DFT results

r2SCAN predicts that Ag2CuInF6 (silver copper indium fluoride) in P21/c has a minimum Cu–F interatomic distance of 2.01 Å, a minimum In–F interatomic distance of 2.09 Å and a minimum Ag–F interatomic distance of 2.44 Å.